DFT results

With r²SCAN, we obtain for Ti₃Al₃C [Fd-3m, no. 227] a 300 K resistivity of 8-nm-wide square nanowires from r2SCAN, corrected for spin-orbit interaction where applicable of 143.5 uOhm cm, a r2SCAN Drude scattering time τ of electrons at room temperature, including any SOC correction of 8.5 fs, a Ziman resistivity ρe-ph at T = 77 K of 11.41 uOhm cm, an unscreened plasma frequency (r2SCAN, spin-orbit corrected where applicable) of 2.22 eV, a d ln ρe-ph/dT at room temperature (r2SCAN, SOC-corrected where applicable) of 0.405 % per K and a resistivity anisotropy ρ_max/ρ_min (r2SCAN, with any spin-orbit correction) of 1.00.

With r²SCAN, we obtain for MoRh₂ [Pnma, no. 62] a 300 K resistivity of 8-nm-wide square nanowires from r2SCAN, corrected for spin-orbit interaction where applicable of 31.0 uOhm cm, a r2SCAN Drude scattering time τ of electrons at room temperature, including any SOC correction of 13.3 fs, a ρph(77 K) from Ziman's formula (r2SCAN, with any SOC correction) of 2.79 uOhm cm, an unscreened plasma frequency (r2SCAN, spin-orbit corrected where applicable) of 3.99 eV, a d ln ρe-ph/dT at room temperature (r2SCAN, SOC-corrected where applicable) of 0.375 % per K and a maximum-to-minimum directional resistivity ratio of 1.64.